Simulation summary

Ru2Ag2AlAs (P4mm) by PET-OMAD-S (machine-learned potential) -> volume 16 A^3/atom
WMoS3Te (P3m1) by r2SCAN+rVV10 -> calculated lowest direct bandgap 1.313 eV
Sc$_4$YInN$_6$ (Pm, #6) by MACE-MPA-0 (machine-learned potential) -> minimum optical phonon frequency ω$_{min}$ at the Γ point (imaginary modes negative) 108.2 cm-1
NaLiSbNbS6 (R3) by PBEsol (remark: doubtful) -> harmonic mean of the directional hole effective masses 0.504 m0